First-principles data

DFT-r2SCAN predicts that Li3Y2MnS6 (P-1, no. 2) has a hole mass (at 11° from [1−11]) of 0.60 m_e, a hole mass (at 19° from b) of 3.5 m_e and a hole mass (at 11° from [10−1]) of 5.0 m_e.

DFT-r2SCAN predicts that AgAlGeS4 (I-4, no. 82) has a hole mass (in the ab plane) of 1.5 m_e and a hole mass (along c) of 2.9 m_e.

r2SCAN+U gives ordered inverse spinel lithium iron(II) chloride a hole mass (along b) of 8.8 m_e.

r2SCAN+rVV10 predicts that AuGaSe2 (I-42m) has a hole mass (in the ab plane) of 0.54 m_e and a hole mass (along c) of 1.1 m_e.

r2SCAN+rVV10 predicts that FrCuThS3 (Cmcm, no. 63) has a hole mass (along a) of 1.1 m_e, a hole mass (along c) of 3.2 m_e and a hole mass (along b) of 5.3 m_e.

r2SCAN+rVV10 gives C16H14S4 (P21/c) a hole mass (at 3° from a) of 2.8 m_e, a hole mass (along b) of 8.0 m_e and a hole mass (at 3° from the normal to the ab plane) of 18 m_e.

DFT-r2SCAN predicts that Ba3Y2Cu2PtO10 (C2/m, no. 12) has a hole mass (at 12° from a) of 4.7 m_e, a hole mass (along b) of 5.2 m_e and a hole mass (at 12° from the normal to the ab plane) of 25 m_e.

r2SCAN+rVV10 gives KLi2SbI6 (R-3, no. 148) a hole mass (in the ab plane) of 1.6 m_e and a hole mass (along c) of 38 m_e.

DFT-r2SCAN predicts that Rb2TcF6 (P-3m1, no. 164) has a hole mass (in the ab plane) of 21 m_e.

DFT-r2SCAN gives RbVO2(HPO4) (Pbca, no. 61) a hole mass (along b) of 6.7 m_e, a hole mass (along a) of 13 m_e and a hole mass (along c) of 31 m_e.

r2SCAN+rVV10 predicts that C28H22N2Nd2O18 (P-1, no. 2) has a hole mass (at 4° from [1−11]) of 2.8 m_e, a hole mass (at 23° from b) of 18 m_e and a hole mass (at 26° from [10−1]) of 49 m_e.

r2SCAN+rVV10 gives K2GeAs2 (Ibam) a hole mass (along c) of 0.55 m_e, a hole mass (along b) of 2.2 m_e and a hole mass (along a) of 6.4 m_e.